Simulation summary

[HSE06] cubic yttrium oxide (Ia-3), Ni_{Y} center, on the Y site with 6 O neighbours at a mean 2.28 Å, net spin 1 μB at charge 0 and 2 μB at charge -1 (remark: from an extrapolated curve; such values missed their lab check): Franck–Condon relaxation energy in charge state 0 after a vertical transition from charge state -1 = 1.13 eV, SHR in charge state 0, from the geometry of charge state -1 = 27